First-principles data

Task: estimate the r2SCAN+rVV10 result for the reaction P-O + H2 → P-H + H-O of one molecule with one P-O bond in Si<sub>32</sub>P<sub>4</sub>O<sub>74</sub> model of phosphosilicate glass with one phosphorus atom per eight silicon atoms (at one 1.55 Å bond picked for a low transition state, with the attacked P bonded to 4 O, and the leaving O to 1 P and 1 Si at an angle of 147° to the bond, in the product) (remark: the glass is a bond-switching model).
Answer: QTAIM charge of the attacked P center 3.48 e, Bader charge on the leaving O atom -1.46 e, Bader charge q of the attacking H from the incoming molecule -0.45 e and net Bader charge on the transferring H 0.66 e

Task: estimate the r2SCAN+rVV10 result for the reaction P=O + H2O → P(OH)-OH of one molecule with one P=O bond in B- and P-doped silica glass with B:P:Si = 3:2:14 (simulated as Si<sub>28</sub>B<sub>6</sub>P<sub>4</sub>O<sub>75</sub>) (at one 1.45 Å bond picked as typical, with the attacked P bonded to O at 1.45, O at 1.56, O at 1.57 and O at 1.61 Å, and the double bond's O to 1 P, with the molecule beside it, before it reacts) (remark: the glass is a bond-switching model).
Answer: QTAIM charge of the attacked P center 3.77 e, Bader charge on the O atom of the double bond -1.46 e, Bader charge of the oxygen from the molecule -1.29 e and net Bader charge on the transferring H 0.66 e